r2SCAN run on Co substituting for Si at the Σ3 (112)[1-10] symmetric tilt grain boundary in fluorite CoSi2, 0.96 solute atoms per nm² finished: minimum Co–Si separation = 2.32 angstrom, nearest-neighbor Co-Co distance (shortest) = 2.37 angstrom, Co solute Bader net charge = 0.08 e, normal expansion relative to the clean grain boundary = -0.03 angstrom
r2SCAN run on Co substituting for Si at the (011) twin boundary in C54 TiSi2, 3.53 solute atoms per nm², with a the shortest axis and c the longest finished: minimum Co–Si separation = 2.32 angstrom, minimum Co–Ti separation = 2.52 angstrom, Co solute Bader net charge = -0.46 e, normal expansion relative to the clean grain boundary = -0.03 angstrom